Task: estimate the r2SCAN-D4//ωB97X-D3(BJ) result for gaseous Cr(C6H6)⁻ (sextet, in loosely held pieces, anion of: (benzene)chromium).
Answer: electronic energy of the octet relative to the sextet 0.49 eV